Simulation summary

[HISS] near-interface Ge vacancy in SiO2/Si0.75Ge0.25(110) (Si0.75Ge0.25 pseudomorphic to Si), at a depth of 6.8 Å in the Si0.75Ge0.25 from interface 1, with 1 Ge + 3 Si as nearest neighbors (remark: one site in one model; one charge is only metastable; the defect moves or rebonds away from this site; the same calculation in HSE06 missed its lab check): -2/-3 trap level above the Si0.75Ge0.25 valence band edge = 1.59 eV